Calculated properties

r2SCAN gives Al4 La2 Pt3 Si2 (space group No. 65) a ρλ figure of merit along the worst transport axis of 31.6 ×10⁻¹⁶ Ω m².